Calculations on ZnHfF6 (Fm-3m, No. 225) with GGA-PBE yield an atomic volume of 16.8 Å^3/atom.

With PBE+U, we obtain for Cs2NaVO4 (P2_1/m, No. 11) a largest local spin magnetic moment μ_spin of 0.000 μB.

Calculations on LaIn2BO6 (R32, No. 155) with vdW-DF-C09 (remark: doubtful: it includes the strain energy of another functional's geometry) yield a heat of formation of -2.10 eV/atom.

With MACE-MPA-0 (machine-learned potential), we obtain for Ca2Mg4AsBi3 (Cm, No. 8) (ε_[001] = +2.4%, uniaxial) a strain energy per atom of 2.661 meV per atom and a longitudinal stress in uniaxial tension (+) or compression (−) of 1.240 GPa.

Calculations on RuNiGe2 (Pmc2_1, No. 26) (+2.4% equibiaxial strain in (001), other strain components zero) with vdW-DF-cx yield a calculated band gap of 0.00 eV.

Calculations on Y10Ge3Si3 (P-62m) with GGA-PBE yield an atomic volume of 24.9 Å^3/atom.

Calculations on β-NaS ((0001)-plane biaxial strain: +3%) with r²SCAN yield an out-of-plane strain normal to (0001) of -1.161 %.

Calculations on NaNiSe2 (C2/c, No. 15) ((001)-plane biaxial strain: -2%) with PET-OMat-S (machine-learned potential) (remark: doubtful: it relaxed to a cell whose proportions differ from the given one's by over 8%) yield an atomic volume of 21.2 Å^3/atom.

Calculations on a sheet of WMoS3Se with GGA-PBEsol yield a lattice parameter a of 3.177 Å, a lattice parameter b of 5.494 Å, a nearest-neighbor distance averaged over all atoms of 2.412 Å and a thickness between the outermost atoms of 3.279 Å.

With GGA-PBE, we obtain for TiSi (Cmmm, No. 65) ((100)-plane biaxial strain: +1.2%) an atomic volume of 14.9 Å^3/atom.

With BLYP, we obtain for a 2D form of InCl3 (in the unit cell of InBr3) a calculated band gap of 2.67 eV.

Calculations on Cr3Si-type Nb3Sb with GGA-PBEsol (remark: doubtful) yield an electronic density of states near the Fermi level (within about 0.2 eV) of 0.468 states/eV per atom.

Calculations on SbBP2 (P3m1, No. 156) with DFT-LDA yield an atomic volume of 17.1 Å^3/atom.

With PET-OMat-S (machine-learned potential), we obtain for cubic CsMnF3 (Pm-3m, No. 221) (remark: not the ground state) an atomic volume of 17.0 Å^3/atom.

With EAM (force field), we obtain for Co2NiCu (Imm2, No. 44) a bulk modulus B_0 of 165 GPa.

Calculations on Pb2BiSbS6 (C2/m) with RPBE yield an atomic volume of 27.8 Å^3/atom.

With GGA-PBEsol, we obtain for ordered Sn0.5Si0.5O2 (I4_1md, No. 109) a bulk modulus B_0 of 216 GPa.

Calculations on Nb3CrC2 (Cm) (on the lattice of Nb3WC2) with GGA-PBEsol yield a net magnetization of 0.02 μB per atom.

With GGA-PBE, we obtain for Ti10FeSb5 (I422) a lattice parameter a of 10.50 Å and a length of lattice vector c of 5.232 Å.

Calculations on Zr2CN (P4/mmm, No. 123) with GGA-PBE yield a bulk modulus B_0 of 238 GPa.

Calculations on rutile-type CaBr2 (P4_2/mnm, No. 136) (ε = +2% along [110], all other strain components zero) with HSE06@PBE yield a calculated band gap of 5.77 eV.

Calculations on ScHf2Nb (Pmm2, No. 25) ((001)-plane biaxial strain: +1.5%) with GGA-PBE yield a longest Hf–X distance (X = first-shell neighbor) of 3.247 Å and an out-of-plane strain normal to (001) of -1.334 %.

With MACE-MPA-0 (machine-learned potential), we obtain for SnCSe4 (C2/m, No. 12) an atomic volume of 27.8 Å^3/atom.

Calculations on Sc2GaAlN4 (Imm2) with GGA-PBEsol yield a calculated lowest direct band-gap energy E_dir of 0.654 eV.

With LDA+SOC, we obtain for NaPb (P4/mmm, No. 123) an electronic density of states near the Fermi level (within about 0.2 eV) of 0.482 states/eV per atom.

With GGA-PBEsol, we obtain for fluorite CdF2 (Fm-3m, No. 225) a calculated band gap of 2.89 eV. When CdF2 (Fm-3m) is measured, the band gap is 8.0 eV (cubic fluorite).

With SCAN, we obtain for KYHf2O6 (Amm2, No. 38) (in the unit cell of KLaHf2O6) a m_e* of 0.97 m_0.

With GGA-PBE, we obtain for HfV (R-3m) a calculated band gap of 0.00 eV.

With rev-vdW-DF2, we obtain for hexagonal BN (ε_[1-100] = +1.5%, uniaxial) a lattice parameter a of 2.538 Å, a length of lattice vector c of 6.590 Å, a crystal density of 2.263 g cm⁻³, a nearest-neighbor distance averaged over all atoms of 1.455 Å, a shortest B–neighbor distance in the first coordination shell of 1.455 Å and a longest B–X distance (X = first-shell neighbor) of 1.467 Å. When unstrained BN (hexagonal, graphite-like (B12), P63/mmc) is measured, a = 2.51, c = 6.69 Å. When unstrained BN (hexagonal, h-BN, P63/mmc) is measured, the density is 2.279 g/cm³ (X-ray density).

Calculations on InN (Fm-3m, No. 225) (in the unit cell of YN) with r²SCAN yield a bulk modulus B_0 of 84 GPa. Measurements on unstrained InN (rocksalt, Fm-3m) find a bulk modulus of 170 GPa.

With GGA-PBEsol, we obtain for Hf3N4 (I-43d, No. 220) a calculated lowest direct band-gap energy E_dir of 1.848 eV. In the lab, Hf3N4 (cubic Th3P4 type, I-43d) shows a band gap of 1.8 eV (nearly direct; spectroscopy combined with theory, soft X-ray spectroscopy).

With PET-OMat-S (machine-learned potential), we obtain for HfTiCN (R3m, No. 160) a heat of formation of -1.39 eV/atom.